According to r2SCAN, TaMoCo (Ima2) has a Ta 5d partial density of states at the Fermi level per eV per Ta atom of 0.80, a Mo 4d partial density of states at the Fermi level per eV per Mo atom of 1.08 and a Co 3d partial density of states at the Fermi level per eV per Co atom of 0.67.
At the r2SCAN level, LaY2Ni4Al2 (C2/m) shows a color coordinate L* of 79, a CIELAB a* (+ red, − green) of 1, a b* of 4 and a chroma (C*ab) of 4.
According to r²SCAN+U, Ba2Fe2AlF11 (P32) has a bulk elastic modulus of 57 GPa.
At the r²SCAN+rVV10 level, Zn(BF4)2 (C2/c) shows a 44 component of the elastic stiffness tensor in Voigt notation of 10.5 GPa, a 55 component of the elastic stiffness tensor in Voigt notation of 14.7 GPa, a 66 component of the elastic stiffness tensor in Voigt notation of 6.9 GPa, a 15 component of the elastic stiffness tensor in Voigt notation of -12.2 GPa, a 25 component of the elastic stiffness tensor in Voigt notation of -2.1 GPa and a 35 component of the elastic stiffness tensor in Voigt notation of 0.7 GPa.
At the r2SCAN level, PdF4 (Fdd2) shows a 11 component of the elastic stiffness tensor in Voigt notation of 74.4 GPa, a 12 component of the elastic stiffness tensor in Voigt notation of 51.3 GPa, a 13 component of the elastic stiffness tensor in Voigt notation of 22.4 GPa, a 22 component of the elastic stiffness tensor in Voigt notation of 96.0 GPa, a 23 component of the elastic stiffness tensor in Voigt notation of 32.5 GPa and a 33 component of the elastic stiffness tensor in Voigt notation of 35.9 GPa.
At the r²SCAN+rVV10 level, NaCmTe2 (R-3m) shows a number of electrons in occupied 6d states per curium atom of 1.9, a number of electrons in occupied 5f states per curium atom of 7.1, an occupied Cm 5f band center relative to the VBM of -3.16 eV, an occupation n_5s per Te atom of 1.7, a band center ε_5s − E_VBM of occupied Te states of -10.15 eV and an occupation n_5p per Te atom of 4.7.
According to r²SCAN+rVV10, C10H20ClNO3 (Cc) has a DOS effective mass md* of the conduction band of 23 m₀, an effective DOS Nc (T = 300 K) of 2.7e+21 per cm³, an energy offset of the second conduction band from the first of 0.00 eV, a hole mass of 14 m₀, a DOS effective mass m*_DOS (holes) of 16 m₀ and a Nv at 300 K of 1.7e+21 per cm³.
According to r²SCAN+U, CuCoP2O7 (P1) has a me* at 28° from c of 4.9 m₀ and an effective electron mass at 31° to the a* axis of 15 m₀.
According to r2SCAN, CuNb2Te4 (Pm) has a plasma energy ħω_p of 2.13 eV, a root-mean-square Fermi velocity of 3.11 ×10⁵ m/s, a figure of merit ρ0λ of 37.0 ×10⁻¹⁶ Ω m², an ωp,min of 1.24 eV, a maximum plasma frequency of 2.98 eV and a figure of merit ρλ along the optimal transport axis of 20.9 ×10⁻¹⁶ Ω m².
At the r²SCAN+rVV10 level, PbGe2Br6 (C2/m) shows a hole mass 8° off the a-axis of 1.2 m₀, a hole effective mass at 8° from the c* axis of 1.9 m₀ and a hole effective mass along [010] of 2.2 m₀.
At the r2SCAN level, Ba3Rh4In4 (I-43m) shows an imaginary dielectric function ε2 (interband only) at 0.5 eV of 58, an imaginary dielectric function ε2 (interband only) at 0.75 eV of 31, an imaginary dielectric function ε2 (interband only) at 1 eV of 20, an imaginary dielectric function ε2 (interband only) at 1.25 eV of 23, an imaginary dielectric function ε2 (interband only) at 1.5 eV of 21 and an imaginary dielectric function ε2 (interband only) at 2 eV of 11.
At the r²SCAN+rVV10 level, K2TlBr3 (Immm) shows a theoretical minimum direct band gap of 4.01 eV and a theoretical SOC-corrected band gap of 3.49 eV.
At the r2SCAN level, Ca6IrAu (P-31c) shows an average net Bader charge per Ca atom of 1.09 e, an average net Bader charge per Ir atom of -3.71 e and an average net Bader charge per Au atom of -2.82 e.
At the r²SCAN+U+rVV10 level, Ag2NiBr6 (P21/c) shows an electric field gradient Vzz at Ag of -5.10 ×10²¹ V/m², an Ag quadrupolar asymmetry parameter ηQ of 0.14, an electric field gradient Vzz at Ni of 7.16 ×10²¹ V/m², a Ni quadrupolar asymmetry parameter ηQ of 0.08, a magnitude of e²qQ/h at the Ni site of 28.0 MHz and a maximum nickel nuclear quadrupole resonance (NQR) frequency of 14.0 MHz.
According to HSE06, Hf6IrN4 (Cmcm) has a theoretical bandgap of 0.0 eV.
At the r2SCAN level, Ti6MnGa3 (P21/m) shows an average net Bader charge per Ti atom of 0.91 e, an average net Bader charge per Mn atom of -1.56 e and an average net Bader charge per Ga atom of -1.30 e.
At the r2SCAN level, Ce2WN4 (I4/mmm) shows a magnitude of the Ce spin magnetic moment with spin-orbit coupling of 0.57 μ_B.
At the r²SCAN shifted to the HSE06 gap level, Ca2HfS4 (Cmmm) shows a theoretical excess of the optical onset over the energy gap of 0.15 eV, an absorption threshold for vertical transitions at α = 10 μm⁻¹ of 3.77 eV, an α_direct at λ = 589 nm of 0.00 per μm and an ideal solar cell efficiency for a 0.5 μm thick absorber with direct absorption only of 7.3 %.
At the r²SCAN+rVV10 level, Y8SnSb5 (I-4) shows a Fermi-level density of states g(EF) in the presence of SOC of 0.55 per eV per atom.
At the r2SCAN level, ScZrMnNi3 (R3m) shows a slope of ln(magnetic moment) vs. ln(volume) of 1.08 and a bulk modulus −V(∂P/∂V) of 141 GPa.
At the r²SCAN+U level, Li2Fe(AsO4)(CO3) (P21/m) shows an occupation n_4p per As atom of 1.2, a band center ε_4p − E_VBM of occupied As states of -5.24 eV, an occupation n_2p per O atom of 5.0 and a band center ε_2p − E_VBM of occupied O states of -3.08 eV.
At the HSE06 level, La4Ti9Si4O30 (C2/m) shows a theoretical energy gap for one spin direction of 4.66 eV.
According to r2SCAN, Y8As4PS3 (R-3m) has a bulk elastic modulus of 88 GPa.
At the r2SCAN level, InCrSe2 (R-3m) shows a Cr–Se nearest-neighbor distance of 2.49 angstrom and an In–Se nearest-neighbor distance of 2.97 angstrom.